DFT results

According to r²SCAN, the asymmetric 35.4° grain boundary (1 -4 1)/(-11 -4 5) (Σ27) in CsCl-type RhAl has a Vxs/A of 0.46 Å, a d_min(Al-Al) of 2.65 Å, a minimum Al-Rh distance of 2.33 Å and a d_min(Rh-Rh) of 2.70 Å.
At the ωB97M-V with measured sublimation enthalpies level, the reaction Rh(C2H4)2Cp(g) + 5/2 CH3OH(g) → Rh(s) + 2 C2H4(g) + 5/2 HCHO(g) + 5/2 C2H2(g) + 5/2 H2(g) (remark: this method missed its lab check) shows a reaction enthalpy ΔH at T = 298 K of 7.01 eV.
At the DFT-LDA level, Ca-Si co-doped wurtzite AlN with 8.33% Ca and 8.33% Si on the cation sites ((0001) film, -2% biaxial strain, one Al40Ca4Si4N48 SQS) (remark: not checked against measurements) shows a longitudinal sound velocity v33^D of 10.72 km/s.
At the r2SCAN-D4//PBE0-D3(BJ) level, the gas-phase reaction Sn(tBu)Cl3 → SnHCl3 + Me2C=CH2 (remark: not checked against measurements) shows an enthalpy change of the reaction at 298 K of 121.0 kJ mol⁻¹.
At the r2SCAN with a full core hole level, an O atom (neighbours In at 2.14 Å (which has 5 O), In at 2.15 Å (6 O), In at 2.18 Å (6 O), Ga at 2.28 Å (5 O)) in amorphous In-Ga-Zn oxide (In:Ga:Zn = 2:1:2) (defect-free, quenched sample 4, 1 eV broadening, energy scale calibrated to ZnO's measured peak) (remark: such values missed their lab check; a learned potential made the glass) shows an O K-edge absorption onset at a cross section of 0.25 Mb of 531.73 eV, a normalized first moment of the O K-edge XAS spectrum over 528–548 eV of 538.03 eV, an O K-edge XANES peak energy (peak 1 of 4) of 533.2 eV, an O K-edge XAS peak position (peak 2 of 4) of 536.0 eV, an E_peak (O K-edge absorption, peak 3 of 4) of 539.4 eV and a location of the 4th of 4 maxima in the O K-edge absorption cross-section of 546.1 eV.
According to HSE06 on r2SCAN geometries, an O atom (bonded to 1 In, 1 Ga and 2 Zn; 2.72 Å from the defect) at interstitial H (charge +1; as a hydroxyl; nearest metals In at 2.6 Å, In at 2.7 Å, Zn at 2.8 Å, Zn at 3.0 Å and In at 3.1 Å) in low-density a-InGaZnO4 model with ρ = 5.53 g·cm⁻³ (remark: such values missed their lab check; a learned potential made the glass; the sign means little, as η is near 1) has a ¹⁷O C_Q of 1.66 MHz.
At the ωB97M-V//ωB97X-D3(BJ) level, the gas-phase dissociation Te(OH)(OEt)⁺ → Te(OEt) + OH⁺ (remark: not checked against measurements) shows a 0 K dissociation energy of 7.78 eV.
At the PBE0-D3(BJ) level, gaseous CH3N(CH3)CH2CHNCH3 shows a shortest C-H distance of 1.090 Å, a longest carbon-hydrogen bond length of 1.10 Å, a shortest C-N distance of 1.260 Å, a longest carbon-nitrogen bond length of 1.45 Å and a C-C distance of 1.50 Å.